Relaxed structures from a DFT study of Ce on Al's site in ScAl7N8 (Cm)

They can include metastable forms and reference structures, such as a clean host or a free molecule. Learned potentials proposed many of the starting structures, and made any amorphous part.

A periodic cell (Al27CeN32Sc4, charge +2, atomic moments summing to 0.8 μB), relaxed in r2SCAN with forces of up to 0.18 eV/Å left:
64
Lattice="-5.0116 6.3218 5.4805 5.0116 6.3218 -5.4805 -5.0257 6.3218 -5.484" pbc="T T T"
Al 0.018 11.05 -8.171
N -0.635 9.453 -7.399
Al -2.519 9.474 -7.323
Al -2.452 12.643 -7.296
N -0.541 12.643 -7.284
Sc -5.018 6.321 -5.477
N 2.21 6.321 -5.461
N 2.047 9.448 -5.471
Al -4.979 9.46 -5.478
N -3.042 9.493 -5.471
Sc -0.013 9.547 -5.461
N -2.99 12.643 -5.485
Al -4.978 15.825 -5.478
N -3.042 15.793 -5.471
N -5.629 10.929 -4.565
Al -2.483 11.091 -4.551
Al -2.483 14.195 -4.55
N -5.629 14.356 -4.565
Al -2.568 7.945 -4.481
Al 2.627 7.939 -4.506
N -5.534 7.995 -4.465
N -0.61 11.18 -4.49
N -5.534 17.29 -4.465
N -0.68 7.957 -4.343
Al -4.978 10.966 -2.857
Al -4.978 14.319 -2.857
N -3.102 4.72 -2.675
N 1.948 4.752 -2.719
Al -4.993 7.913 -2.691
N -3.101 7.922 -2.675
N 1.949 7.891 -2.72
N -3.087 11.062 -2.725
Al 0.022 11.068 -2.746
N -3.087 14.224 -2.725
Al 0.051 4.708 -2.634
Al 0.051 7.933 -2.634
N -5.663 12.643 -2.214
N -0.624 6.321 -1.956
N -5.646 9.51 -1.919
Al -7.587 12.642 -1.946
Al -2.424 12.643 -1.886
N -0.561 12.643 -1.945
Al -2.447 3.143 -1.808
N -0.534 3.122 -1.799
Al -2.521 6.321 -1.826
Al -7.529 9.49 -1.842
Al -2.446 9.499 -1.807
N -0.534 9.52 -1.799
Ce -5.096 12.642 -0.097
Al -4.982 6.321 0.033
N -3.031 6.321 0.024
Sc -0.028 6.321 0.007
Sc -5.024 9.417 0.02
N -2.964 9.515 0.01
N -7.838 12.643 -0.024
Al -2.475 4.711 0.923
Al -2.476 7.931 0.924
N -5.622 7.784 0.991
Al -7.58 11.019 0.999
Al -2.385 11.025 0.975
N -5.692 11.006 1.138
N -3.1 4.722 2.724
Al -4.99 7.895 2.735
N -3.1 7.919 2.725

A periodic cell (Al27CeN32Sc4, charge +1), relaxed in r2SCAN with forces of up to 0.27 eV/Å left:
64
Lattice="-5.0116 6.3218 5.4805 5.0116 6.3218 -5.4805 -5.0257 6.3218 -5.484" pbc="T T T"
Al 0.019 10.966 -8.208
N -0.657 9.434 -7.44
Al -2.526 9.464 -7.348
Al -2.516 12.559 -7.257
Al -2.615 15.883 -7.267
N -0.622 12.391 -7.155
N -2.934 6.345 -5.491
Al 0.025 6.328 -5.474
N -3.036 9.47 -5.477
Sc -0.028 9.513 -5.515
N 2.028 9.511 -5.511
Sc -5.052 12.633 -5.441
N -2.999 12.632 -5.445
Al 0.031 12.584 -5.384
Al -4.992 15.808 -5.419
N -3.066 15.82 -5.422
Al -2.37 7.891 -4.574
Al 2.454 7.908 -4.634
N -0.494 7.829 -4.497
N -5.602 10.914 -4.471
Al -2.488 11.063 -4.524
N -0.618 11.124 -4.451
Al -2.482 14.209 -4.542
N -5.619 14.321 -4.493
N -5.607 17.321 -4.485
N 1.922 4.728 -2.744
N -3.086 4.751 -2.723
Al 0.036 4.77 -2.746
Ce -5.07 7.926 -2.732
N -2.829 7.921 -2.726
Al 0.071 7.89 -2.721
N 2.06 7.89 -2.72
N -3.09 11.028 -2.713
Al -4.989 11.139 -2.717
Al 0.031 11.087 -2.738
Al -4.98 14.245 -2.748
N -3.077 14.241 -2.732
N -0.65 12.645 -1.987
N -0.539 3.182 -1.89
N -0.546 6.322 -1.913
Al -2.52 12.643 -1.858
Al -2.449 3.169 -1.845
Al -2.422 6.293 -1.825
Al -2.345 9.513 -1.802
N -0.44 9.499 -1.797
N -5.76 9.735 -1.787
Al -7.454 12.668 -1.846
N -5.546 12.697 -1.832
Al 0.041 3.192 -0.083
Sc 0.019 12.607 -0.095
N -3.016 6.315 0.011
N -2.933 9.484 -0.012
N -3.059 12.613 -0.015
Sc -5.007 9.548 0.08
N -0.687 1.671 0.698
Al -2.467 4.712 0.948
N -5.607 7.806 0.942
Al -2.469 7.917 0.942
Al -2.459 11.058 0.939
Al -7.49 11.099 0.951
N -5.62 11.207 1.008
N -3.094 4.791 2.745
Al -5.002 7.887 2.715
N -3.102 7.888 2.739

A periodic cell (Al27CeN32Sc4, charge -1, atomic moments summing to 1.4 μB), relaxed in r2SCAN with forces of up to 0.18 eV/Å left:
64
Lattice="-5.0116 6.3218 5.4805 5.0116 6.3218 -5.4805 -5.0257 6.3218 -5.484" pbc="T T T"
Al 0.02 11.01 -8.229
N -0.645 9.436 -7.469
Al -2.511 9.471 -7.36
Al -2.521 12.559 -7.255
Al -2.616 15.879 -7.275
N -0.678 12.315 -7.109
Sc -4.97 6.306 -5.471
N -3.019 9.479 -5.483
N 1.997 9.533 -5.515
Sc -0.053 9.557 -5.533
N -3.022 12.641 -5.431
Al -5.003 15.805 -5.426
N -3.084 15.808 -5.417
Al -2.354 7.884 -4.569
Al 2.445 7.92 -4.629
N -0.473 7.838 -4.543
N -5.598 10.929 -4.481
Al -2.481 11.08 -4.517
Al -2.491 14.209 -4.522
N -5.613 14.312 -4.497
N -5.63 17.284 -4.497
N -0.616 11.156 -4.429
Al 0.037 4.755 -2.772
Al -4.974 14.246 -2.751
N -3.064 4.741 -2.729
N 1.913 4.723 -2.749
Ce -5.062 7.905 -2.719
N -2.727 7.925 -2.739
Al 0.033 7.894 -2.743
N 2.003 7.886 -2.718
N -3.087 11.036 -2.706
Al -4.998 11.125 -2.713
Al 0.024 11.106 -2.717
N -3.077 14.24 -2.709
N -0.534 3.196 -1.881
N -0.532 6.302 -1.93
N -0.636 12.641 -1.924
Al -7.446 12.657 -1.855
N -5.543 12.706 -1.857
Al -2.443 3.173 -1.833
Al -2.41 6.306 -1.843
Al -2.342 9.497 -1.807
N -0.435 9.507 -1.797
N -5.813 9.802 -1.778
Al -2.501 12.643 -1.829
Al 0.037 3.184 -0.07
N -2.99 6.311 0.012
Sc -0.04 6.306 0.027
Sc -4.994 9.455 0.02
N -2.905 9.484 -0.009
Al -4.997 12.63 -0.012
N -3.078 12.611 -0.006
N -7.89 12.655 -0.028
Al -4.985 6.314 0.074
N -0.742 1.702 0.637
Al -2.467 4.712 0.95
Al -2.463 7.918 0.936
Al -7.458 11.082 0.938
Al -2.468 11.054 0.935
N -5.638 7.795 1.023
N -5.596 11.174 0.982
N -3.11 4.798 2.735
N -3.1 7.888 2.74
Al -5.011 7.879 2.763

A periodic cell (Al27CeN32Sc4, charge -3, atomic moments summing to 1.4 μB), relaxed in r2SCAN with forces of up to 0.19 eV/Å left:
64
Lattice="-5.0116 6.3218 5.4805 5.0116 6.3218 -5.4805 -5.0257 6.3218 -5.484" pbc="T T T"
Al 0.056 11.027 -8.25
N -0.591 9.442 -7.56
Al -2.445 9.518 -7.42
Al -2.516 12.588 -7.261
Al -2.625 15.871 -7.273
N -0.653 12.339 -7.143
N -2.704 9.654 -5.577
Sc -0.251 9.586 -5.542
N 1.841 9.566 -5.535
Sc -4.885 6.473 -5.435
Al -4.906 9.283 -5.445
Sc -5.056 12.567 -5.444
N -3.01 12.685 -5.433
N -3.084 15.805 -5.412
Al -4.998 15.85 -5.431
Al -2.569 7.932 -4.605
Al 2.162 7.907 -4.619
N -0.502 7.831 -4.537
N -5.565 10.833 -4.48
Al -2.406 11.163 -4.52
Al -2.47 14.233 -4.52
N -5.572 14.309 -4.538
N -5.591 17.364 -4.521
N -0.553 11.258 -4.407
N 1.934 4.755 -2.778
Ce -5.064 7.953 -2.84
Al -4.932 14.245 -2.786
N -3.037 4.742 -2.728
Al 0.057 4.72 -2.741
N -2.647 7.935 -2.676
Al -0.078 7.895 -2.722
N 1.9 7.894 -2.67
Al -4.976 11.111 -2.724
N -3.059 11.053 -2.714
Al 0.052 11.146 -2.7
N -3.044 14.244 -2.709
N -0.525 6.264 -1.905
Al -7.418 12.641 -1.895
N -5.53 12.707 -1.926
N -0.614 12.667 -1.888
Al -2.439 3.167 -1.777
N -0.504 3.167 -1.811
Al -2.399 6.309 -1.831
Al -2.325 9.517 -1.796
N -0.432 9.552 -1.794
N -5.813 9.808 -1.774
Al -2.49 12.661 -1.787
N -7.739 12.571 -0.085
N -2.934 6.303 0.03
Al -4.932 6.368 0.039
Sc -4.941 9.438 -0.003
N -2.851 9.508 0.011
Al -5.141 12.602 -0.017
N -3.22 12.568 -0.039
N -1.094 1.642 0.656
Al -2.467 4.652 0.933
Al -2.421 7.922 0.924
Al -7.433 11.055 0.936
Al -2.447 11.117 0.911
N -5.62 7.823 1.037
N -5.585 11.108 1.022
N -3.09 4.787 2.719
N -3.073 7.904 2.727
Al -4.993 7.893 2.776

A periodic cell (Al27CeN32Sc4, charge -3, atomic moments summing to 2.4 μB), relaxed in r2SCAN with forces of up to 0.21 eV/Å left:
64
Lattice="-5.0116 6.3218 5.4805 5.0116 6.3218 -5.4805 -5.0257 6.3218 -5.484" pbc="T T T"
Sc -0.017 12.618 -10.822
Al 0.023 11.002 -8.261
N -0.634 9.407 -7.491
Al -2.49 9.485 -7.367
Al -2.44 12.592 -7.282
Al -2.565 15.851 -7.271
N -0.633 12.16 -7.014
Al -4.954 9.56 -5.556
Sc -0.066 9.599 -5.553
N -2.993 9.507 -5.492
N 1.988 9.535 -5.515
Al -4.991 15.763 -5.455
N -3.014 12.639 -5.447
N -3.076 15.807 -5.419
Al -2.39 7.887 -4.568
N -0.508 7.854 -4.575
Al 2.493 7.906 -4.614
Al -2.447 14.197 -4.557
N -5.592 10.985 -4.509
Al -2.456 11.1 -4.52
N -5.615 14.285 -4.51
N -5.64 17.175 -4.516
N -0.603 11.16 -4.375
Al 0.035 4.765 -2.799
Al 0.02 7.906 -2.779
Al -4.965 14.233 -2.77
N -3.05 4.721 -2.738
N 1.907 4.729 -2.739
Ce -5.152 7.867 -2.691
N -2.778 7.93 -2.744
N 1.949 7.919 -2.741
N -3.073 11.057 -2.716
Al 0.027 11.103 -2.67
Al -4.976 11.155 -2.747
N -3.067 14.236 -2.725
N -0.569 6.314 -1.978
N -0.523 3.222 -1.877
Al -2.447 6.31 -1.854
N -0.621 12.63 -1.858
N -5.545 12.717 -1.866
Al -2.433 3.167 -1.829
Al -2.39 9.49 -1.799
N -0.475 9.487 -1.801
N -5.795 9.878 -1.825
Al -7.451 12.647 -1.84
Al -2.481 12.65 -1.829
N -2.981 6.311 0.022
Sc -0.026 6.321 -0.033
Sc -5.059 9.377 -0.017
N -2.94 9.486 0.003
Al -5.003 12.634 -0.025
N -3.085 12.619 -0.023
N -7.913 12.652 -0.022
Al -4.984 6.339 0.105
N -0.716 1.795 0.6
Al -2.472 7.922 0.937
Al -7.455 11.085 0.931
Al -2.465 11.069 0.949
Al -2.462 4.712 0.955
N -5.597 11.172 0.958
N -5.62 7.766 1.14
N -3.111 4.791 2.747
Al -4.992 7.873 2.843
N -3.085 7.889 2.759

A periodic cell (Al27CeN32Sc4, charge -2, atomic moments summing to 0.9 μB), relaxed in r2SCAN with forces of up to 0.44 eV/Å left:
64
Lattice="-5.0116 6.3218 5.4805 5.0116 6.3218 -5.4805 -5.0257 6.3218 -5.484" pbc="T T T"
Al 0.049 11.015 -8.234
N -0.6 9.437 -7.546
Al -2.455 9.511 -7.42
Al -2.498 12.594 -7.261
Al -2.611 15.867 -7.275
N -0.623 12.359 -7.129
N -2.761 9.631 -5.576
Sc -4.892 6.468 -5.461
Al -4.897 9.319 -5.474
Sc -0.232 9.559 -5.538
N 1.852 9.561 -5.535
Sc -5.038 12.58 -5.441
N -2.991 12.675 -5.435
Al -4.987 15.85 -5.424
N -3.067 15.808 -5.415
Al -2.549 7.925 -4.601
Al 2.193 7.911 -4.615
N -0.522 7.828 -4.518
N -5.57 10.845 -4.485
Al -2.425 11.139 -4.517
Al -2.454 14.228 -4.535
N -5.583 14.313 -4.536
N -5.586 17.371 -4.515
N -0.574 11.207 -4.389
Ce -5.055 7.958 -2.859
N 1.942 4.76 -2.775
Al -4.933 14.244 -2.787
N -3.046 4.746 -2.729
Al 0.062 4.736 -2.73
N -2.693 7.931 -2.664
Al -0.054 7.895 -2.711
N 1.91 7.895 -2.674
Al -4.979 11.12 -2.725
N -3.066 11.05 -2.714
Al 0.056 11.128 -2.688
N -3.036 14.243 -2.725
N -0.535 6.273 -1.896
Al -7.422 12.646 -1.892
N -5.531 12.708 -1.911
N -0.613 12.669 -1.909
Al -2.441 3.167 -1.788
N -0.503 3.165 -1.834
Al -2.406 6.304 -1.827
Al -2.329 9.519 -1.797
N -0.438 9.541 -1.781
N -5.786 9.788 -1.771
Al -2.492 12.659 -1.799
N -7.764 12.581 -0.079
N -2.977 6.313 0.024
Sc -4.968 9.516 0.026
N -2.888 9.502 0.004
Al -5.119 12.623 -0.015
N -3.203 12.579 -0.037
Al -4.95 6.285 0.077
N -1.059 1.658 0.659
Al -2.47 4.662 0.93
Al -2.431 7.923 0.927
Al -7.45 11.066 0.94
Al -2.445 11.113 0.911
N -5.582 7.818 0.971
N -5.594 11.136 1.03
N -3.082 4.782 2.723
Al -4.989 7.891 2.745
N -3.075 7.902 2.725

A periodic cell (Al27CeN32Sc4, charge -2, atomic moments summing to 1.9 μB), relaxed in r2SCAN:
64
Lattice="-5.0116 6.3218 5.4805 5.0116 6.3218 -5.4805 -5.0257 6.3218 -5.484" pbc="T T T"
Al 0.032 10.988 -8.236
N -0.642 9.421 -7.477
Al -2.505 9.478 -7.359
Al -2.584 15.86 -7.275
Al -2.499 12.581 -7.237
N -0.664 12.245 -7.088
N -3.011 9.484 -5.482
N 1.986 9.541 -5.522
Sc -0.067 9.567 -5.538
Sc -4.953 6.318 -5.433
N -3.032 12.638 -5.425
Al -5.006 15.813 -5.433
N -3.086 15.813 -5.417
N -0.492 7.839 -4.557
Al -2.378 7.877 -4.556
Al 2.443 7.926 -4.637
N -5.597 10.952 -4.504
Al -2.473 11.087 -4.516
Al -2.467 14.204 -4.539
N -5.614 14.32 -4.502
N -5.638 17.284 -4.494
N -0.61 11.16 -4.417
Al 0.04 4.754 -2.782
Al 0.024 7.898 -2.758
Al -4.964 14.244 -2.762
N -3.054 4.734 -2.738
N 1.915 4.734 -2.739
Ce -5.133 7.881 -2.666
N -2.755 7.93 -2.733
N 1.977 7.888 -2.741
N -3.07 11.049 -2.709
Al -4.973 11.147 -2.745
Al 0.024 11.104 -2.703
N -3.068 14.243 -2.714
N -0.549 6.305 -1.953
N -0.523 3.203 -1.868
Al -7.434 12.645 -1.86
N -0.623 12.634 -1.893
N -5.532 12.716 -1.872
Al -2.432 3.174 -1.833
Al -2.427 6.314 -1.846
Al -2.37 9.491 -1.798
N -0.454 9.502 -1.796
N -5.802 9.864 -1.826
Al -2.487 12.648 -1.825
Al 0.045 3.187 -0.051
N -2.977 6.31 0.021
Sc -0.05 6.321 0.002
Sc -5.036 9.389 -0.023
N -2.916 9.491 0.004
N -7.868 12.646 -0.037
Al -5.007 12.622 -0.021
N -3.087 12.616 -0.01
Al -4.979 6.331 0.08
N -0.755 1.715 0.625
Al -2.469 7.926 0.937
Al -7.44 11.079 0.931
Al -2.482 11.058 0.937
Al -2.463 4.712 0.951
N -5.581 11.157 0.97
N -5.629 7.769 1.092
N -3.113 4.79 2.735
Al -4.997 7.875 2.802
N -3.088 7.888 2.751

A periodic cell (Al27CeN32Sc4, atomic moments summing to 0.9 μB), relaxed in r2SCAN with forces of up to 0.33 eV/Å left:
64
Lattice="-5.0116 6.3218 5.4805 5.0116 6.3218 -5.4805 -5.0257 6.3218 -5.484" pbc="T T T"
Al 0.012 10.972 -8.204
N -0.657 9.423 -7.449
Al -2.523 9.463 -7.351
Al -2.514 12.559 -7.255
Al -2.613 15.881 -7.271
N -0.65 12.333 -7.12
N -2.921 6.345 -5.492
N -3.033 9.473 -5.48
Sc -0.037 9.527 -5.523
N 2.014 9.524 -5.515
Sc -5.05 12.635 -5.446
N -3.004 12.633 -5.435
Al 0.018 12.584 -5.388
Al -4.994 15.81 -5.416
N -3.073 15.816 -5.416
Al -2.351 7.892 -4.572
Al 2.452 7.915 -4.63
N -0.476 7.831 -4.519
N -5.605 10.928 -4.481
Al -2.489 11.064 -4.518
Al -2.482 14.209 -4.538
N -5.62 14.319 -4.495
N -5.612 17.31 -4.484
N -0.622 11.124 -4.434
Al 0.04 4.765 -2.756
Al -4.978 14.242 -2.752
N 1.921 4.722 -2.747
N -3.083 4.752 -2.726
Ce -5.042 7.925 -2.728
N -2.729 7.924 -2.731
Al 0.056 7.891 -2.727
N 2.029 7.887 -2.717
N -3.093 11.03 -2.708
Al -4.999 11.136 -2.718
Al 0.03 11.09 -2.727
N -3.077 14.241 -2.727
N -0.649 12.642 -1.972
N -0.541 3.189 -1.896
N -0.533 6.309 -1.915
Al -2.449 3.173 -1.843
Al -2.407 6.299 -1.83
Al -2.333 9.509 -1.804
N -0.431 9.505 -1.789
N -5.789 9.789 -1.764
Al -2.518 12.643 -1.848
Al -7.454 12.665 -1.846
N -5.549 12.704 -1.841
Al 0.031 3.19 -0.082
N -3.018 6.318 0.008
N -2.927 9.484 -0.012
Al -4.987 12.643 -0.003
N -3.066 12.61 -0.012
Sc -5.009 9.526 0.059
N -0.715 1.677 0.643
Al -2.47 4.717 0.947
Al -2.47 7.917 0.938
Al -7.481 11.095 0.946
Al -2.461 11.056 0.938
N -5.613 7.801 0.965
N -5.614 11.201 1.001
N -3.101 4.797 2.742
Al -5.009 7.885 2.727
N -3.105 7.887 2.738
Sc -4.99 6.294 5.41

A periodic cell (Al27CeN32Sc4, charge +2, atomic moments summing to 0.8 μB), relaxed in r2SCAN with forces of up to 0.18 eV/Å left:
64
Lattice="-5.0116 6.3218 5.4805 5.0116 6.3218 -5.4805 -5.0257 6.3218 -5.484" pbc="T T T"
Al 0.052 10.914 -8.235
N -0.648 9.423 -7.441
Al -2.519 9.459 -7.355
Al -2.57 12.542 -7.255
Al -2.611 15.885 -7.291
N -0.633 12.297 -7.108
Al -4.952 9.543 -5.557
Al 0.04 6.341 -5.477
N -2.938 6.353 -5.494
N -3.013 9.486 -5.485
Sc -0.028 9.513 -5.511
N 2.034 9.52 -5.511
Sc -5.05 12.659 -5.452
N -2.992 12.638 -5.447
Al -4.982 15.822 -5.438
N -3.041 15.827 -5.446
N -5.68 8.056 -4.705
Al -2.385 7.9 -4.572
Al 2.461 7.934 -4.627
N -0.502 7.83 -4.496
N -5.596 10.944 -4.487
Al -2.477 11.073 -4.523
Al -2.47 14.221 -4.549
N -5.604 14.343 -4.494
N -5.587 17.348 -4.495
N -0.608 11.133 -4.444
N 1.926 4.721 -2.752
Al 0.037 4.764 -2.758
Al -4.962 14.233 -2.75
N -3.071 4.754 -2.729
Ce -5.139 7.828 -2.668
N -2.899 7.925 -2.731
Al 0.073 7.895 -2.73
N 2.076 7.879 -2.717
N -3.073 11.043 -2.717
Al -4.961 11.145 -2.743
Al 0.043 11.086 -2.728
N -3.062 14.25 -2.74
N -0.63 12.656 -1.986
N -0.524 3.181 -1.876
N -0.54 6.327 -1.929
N -5.731 9.701 -1.872
Al -2.506 12.654 -1.865
Al -2.433 3.169 -1.841
Al -2.411 6.3 -1.833
Al -2.357 9.516 -1.816
N -0.444 9.494 -1.808
Al -7.448 12.669 -1.848
N -5.535 12.683 -1.832
N -3.005 6.329 0.003
N -2.926 9.499 -0.018
Sc -4.992 9.561 0.041
N -3.027 12.64 -0.013
Al -4.943 6.265 0.149
Al -2.459 4.721 0.941
N -5.589 7.826 0.924
Al -2.455 7.935 0.939
Al -7.48 11.107 0.937
Al -2.448 11.069 0.932
N -5.607 11.205 0.989
N -3.083 4.792 2.737
Al -4.985 7.901 2.71
N -3.088 7.888 2.732
Sc -4.991 6.335 5.391

A periodic cell (Al55CeN64Sc8, charge +1), relaxed in r2SCAN with forces of up to 0.11 eV/Å left:
128
Lattice="-10.0372 -6.3218 -0.0035 10.0372 -6.3218 0.0035 0.0141 -6.3218 10.9645" pbc="T T T"
N -2.931 -9.481 0.014
Al 0.045 -9.489 0.02
N 1.975 -9.466 0.005
Sc 5.032 -9.387 0.013
Ce -5.027 -6.324 0
N -2.722 -6.322 0.019
Sc -0.068 -6.321 0.004
N 2.028 -6.322 0.002
Al 5.051 -6.321 0.041
N 7 -6.322 0.027
Sc 5.032 -3.255 0.013
N -2.931 -3.162 0.014
Al 0.046 -3.154 0.019
N 1.976 -3.177 0.005
Al -2.44 -11.066 0.951
N -0.55 -10.995 0.98
Al 2.498 -10.998 0.99
Al -7.539 -7.967 0.986
Al -2.365 -7.96 0.98
N -0.513 -8.029 1.019
Al 2.528 -7.87 0.954
Al 7.597 -7.899 0.954
N 4.416 -7.775 1.014
N 4.416 -4.867 1.013
Al 2.528 -4.773 0.953
Al -2.365 -4.683 0.979
N -0.513 -4.613 1.018
N -0.55 -1.648 0.98
N -5.68 -8.03 1.12
N -5.68 -4.613 1.12
Al -4.984 -11.09 2.763
N -3.07 -11.077 2.755
Al 0.02 -11.048 2.765
N 1.92 -11.045 2.783
Al 5.067 -11.027 2.83
Al -10.017 -7.917 2.761
N -8.117 -7.919 2.779
Al -4.97 -7.937 2.827
N -3.07 -7.888 2.754
Al 0.063 -7.925 2.775
N 1.961 -7.917 2.777
Al 5.053 -7.875 2.767
N 6.967 -7.889 2.758
N -3.07 -4.755 2.753
Al 0.063 -4.718 2.775
N 1.961 -4.726 2.777
N -5.631 -6.321 3.514
Al 2.508 -12.643 3.643
Al -2.5 -9.489 3.65
N -0.626 -9.483 3.551
N 4.406 -6.321 3.567
N -0.626 -3.16 3.551
Al -2.439 -12.643 3.666
N -0.526 -12.643 3.671
Al -7.451 -9.486 3.675
N -5.532 -9.503 3.7
Al 2.587 -9.479 3.678
N 4.505 -9.461 3.703
Al 7.537 -9.476 3.653
Al -2.426 -6.322 3.666
N -0.511 -6.321 3.669
Al 2.525 -6.321 3.657
Sc -5.021 -12.643 5.492
N -2.947 -12.643 5.488
Al 0.051 -12.643 5.513
N 2.01 -12.643 5.499
Sc 5.009 -12.643 5.483
N -7.975 -9.473 5.483
Al -4.963 -9.472 5.513
N -3.016 -9.48 5.504
Sc -0.006 -9.478 5.486
N 2.062 -9.491 5.487
Al 5.074 -9.492 5.516
N 7.021 -9.484 5.507
Sc 10.031 -9.486 5.49
N -2.958 -6.321 5.482
Al 0.04 -6.321 5.52
N 1.994 -6.321 5.508
Al -2.446 -14.208 6.422
Al 2.568 -14.239 6.43
Al -2.446 -11.078 6.422
Al 7.573 -11.081 6.437
Al -7.485 -11.037 6.413
Al 2.568 -11.047 6.43
N -5.606 -10.94 6.425
N 4.432 -8.024 6.428
Al -2.465 -7.883 6.433
Al 2.553 -7.928 6.417
N -0.567 -14.13 6.47
N -0.567 -11.156 6.47
N 4.455 -10.973 6.481
N -5.583 -7.991 6.477
N -0.587 -7.803 6.476
N -0.586 -4.839 6.476
Al -4.974 -11.004 8.144
Al 5.064 -7.96 8.147
N -3.067 -14.23 8.244
Al 0.075 -14.215 8.218
N 1.972 -14.214 8.238
N -8.116 -11.057 8.222
N -3.068 -11.057 8.244
Al 0.075 -11.072 8.218
N 1.972 -11.072 8.238
Al 5.058 -11.051 8.24
Al -4.979 -7.914 8.236
Al 0.021 -7.893 8.229
N 1.921 -7.908 8.225
Al 0.021 -4.75 8.229
N 6.969 -11.049 8.255
N -3.068 -7.916 8.252
N -5.616 -12.644 8.853
Al -7.496 -12.643 9.033
N -0.546 -12.643 8.989
N -5.627 -9.5 9.038
N 4.41 -9.464 9.041
Al -2.422 -15.801 9.143
N -0.511 -15.795 9.145
Al 2.52 -15.805 9.122
Al -2.397 -12.643 9.071
Al 7.545 -12.643 9.143
Al -2.422 -9.486 9.144
N -0.512 -9.491 9.145
Al 2.52 -9.481 9.122
N -0.6 -6.321 9.053
Al 2.578 -12.643 9.154
N 4.504 -12.643 9.164
Sc -9.936 -12.643 10.953
N -7.786 -12.643 10.956

A periodic cell (Al55CeN64Sc8, charge -1, atomic moments summing to 1.5 μB), relaxed in r2SCAN:
128
Lattice="-10.0372 -6.3218 -0.0035 10.0372 -6.3218 0.0035 0.0141 -6.3218 10.9645" pbc="T T T"
N -2.904 -9.491 0.015
Al 0.047 -9.498 0.023
N 1.963 -9.474 0
Sc 5.034 -9.476 0.01
N -2.536 -6.324 0.02
Sc -0.116 -6.321 0.009
N 2.024 -6.321 0.007
Al 5.041 -6.318 0.042
N 6.997 -6.32 0.024
N -2.901 -3.145 0.016
Al 0.047 -3.143 0.024
Al -2.452 -11.062 0.948
Al 2.54 -7.881 0.942
Al 2.542 -4.759 0.94
N -0.562 -10.996 0.991
Al 2.499 -11.023 0.991
Al -2.346 -7.96 0.971
N -0.487 -8.049 1.034
Al -7.532 -7.94 0.986
Al 7.588 -7.896 0.953
N 4.43 -7.793 0.999
N 4.429 -4.842 0.994
Al -2.352 -4.683 0.968
N -0.491 -4.592 1.032
N -0.56 -1.644 0.991
N -5.729 -8.046 1.186
N -5.74 -4.588 1.184
Al -4.992 -11.073 2.747
Al 0.011 -14.234 2.77
N -3.074 -11.074 2.759
Al 0.009 -11.051 2.771
N 1.895 -11.051 2.801
Al 5.054 -11.045 2.819
N -8.14 -7.912 2.795
Al -4.982 -7.918 2.819
N -3.064 -7.885 2.755
Al 0.079 -7.931 2.777
N 1.976 -7.921 2.78
Al 5.046 -7.887 2.756
N 6.964 -7.889 2.763
N -3.065 -4.756 2.754
Al 0.078 -4.71 2.776
N 1.975 -4.721 2.779
Al -2.506 -9.483 3.648
N -0.63 -9.481 3.56
N -5.639 -6.32 3.568
N 4.42 -6.319 3.567
N -0.63 -3.16 3.559
Al -2.457 -12.642 3.67
N -0.547 -12.643 3.681
Al 2.507 -12.643 3.652
Al -7.438 -9.472 3.668
N -5.523 -9.499 3.713
Al 2.6 -9.492 3.674
N 4.515 -9.464 3.719
Al 7.531 -9.481 3.651
Al -2.418 -6.32 3.656
N -0.497 -6.321 3.668
Al 2.541 -6.32 3.653
N -2.958 -12.644 5.495
Al 0.041 -12.644 5.515
N 1.991 -12.645 5.509
N -7.972 -9.472 5.483
Al -4.962 -9.465 5.512
N -3.013 -9.477 5.508
Sc 0.001 -9.482 5.487
N 2.067 -9.493 5.489
Al 5.076 -9.498 5.521
N 7.024 -9.49 5.509
Sc 10.037 -9.484 5.489
Sc -5.005 -6.325 5.492
N -2.935 -6.322 5.48
Al 0.052 -6.322 5.519
N 2.007 -6.323 5.51
Sc 5.001 -6.326 5.514
Al -2.456 -14.212 6.428
Al 2.57 -14.238 6.431
Al -2.458 -11.078 6.431
Al 2.571 -11.052 6.43
Al 7.58 -11.082 6.436
Al -7.474 -11.033 6.422
N -5.599 -10.923 6.417
N 4.444 -8.042 6.438
Al -2.457 -7.884 6.434
Al 2.569 -7.933 6.43
N -0.575 -14.134 6.466
N -0.578 -11.153 6.466
N 4.454 -10.985 6.474
N -5.584 -7.987 6.478
N -0.581 -7.804 6.472
N -0.581 -4.84 6.471
N -3.06 -14.232 8.243
Al 0.079 -14.221 8.213
N 1.971 -14.218 8.234
N -8.13 -11.051 8.215
Al 0.077 -11.071 8.213
N 1.966 -11.077 8.231
Al 5.05 -11.063 8.239
N 6.967 -11.053 8.249
Al -4.993 -11.011 8.157
Al 5.045 -7.955 8.193
Al -4.986 -7.917 8.242
N -3.07 -7.918 8.246
Al 0.022 -7.893 8.229
N 1.908 -7.914 8.222
Al 0.02 -4.752 8.228
N -3.066 -11.061 8.251
N -5.666 -12.633 8.76
Al -7.494 -12.641 9.044
N -0.519 -12.646 8.966
N -5.64 -9.483 9.018
N 4.384 -9.51 9.003
N -0.615 -6.322 9.037
Al -2.426 -15.8 9.148
N -0.515 -15.798 9.141
Al 2.521 -15.811 9.126
Al -2.372 -12.65 9.081
Al 7.536 -12.645 9.142
N -0.514 -9.491 9.141
Al 2.516 -9.484 9.121
N 4.498 -12.651 9.158
Al 2.569 -12.646 9.16
Al -2.425 -9.488 9.151
Sc -4.992 -15.797 10.946
N -7.862 -12.643 10.947
Ce -4.913 -12.64 10.923
Sc -9.964 -12.642 10.952
N 1.979 -9.489 10.964
